Simulation summary

compound, system, method, remark, isotropic ²⁹Si hyperfine coupling a [MHz], axial ²⁹Si hyperfine coupling b (A∥ = a + 2b) [MHz]
4H-SiC, "beryllium at the silicon position complexed with scandium at the silicon position, 4H polytype, charge 0, spin 1/2, on the quasi-cubic site of Si and the quasi-cubic site of Si, about C1 symmetry, nucleus: Si with 4 C at 1.85 to 1.90 Å, 4.01 Å from the atom with the most spin, mean of 2 alike", HSE, the isotropic part lacks core polarization, -13.2, -1.54